First-principles data

compound; space group; system; method; remark; maximum potential energy along the trajectory relative to the perfect crystal [eV]
Si3N4; -; lattice Si atom given an initial recoil energy, β-Si3N4 type, single 39.1 eV recoil event from a site 4-fold coordinated by N, 182-atom simulation cell at 0 K, initial velocity ≈3° from antiparallel to one atom-to-neighbor bond vector, 68° from head-on with a bonded atom and 87° from the c-axis, N lying 4.8 Å along the initial line of flight and 1.4 Å off it; r2SCAN; not checked against measurements; 31.49
Si; Fd-3m; lattice Si atom given an initial recoil energy, single 14.3 eV recoil along [0.83 -0.98 -1] in a 144-atom cell at 0 K, 4-fold Si coordination, launched 5° from the vector to a bonded neighbour, initial line of flight passing 0.2 Å from the Si atom 2.4 Å ahead; PBEsol on r2SCAN geometries; not checked against measurements; 9.66